Computed values

formula	symmetry	case	functional	cubic anharmonic force as a percentage of the harmonic force at classical thermal displacements	four-phonon scattering as a percentage of all scattering of heat-carrying phonons	percentage contribution of tunneling to thermal conductivity
BaAu2SnS4	I222	at 300 K	r2SCAN+rVV10	21	13	7